Simulation summary

Al₃Mo₂ (I4/mmm, No. 139) / PET-MAD-S 1.6 (machine-learned potential) / elastic stiffness coefficient c44: 81.67 GPa / ν (Hill average): 0.295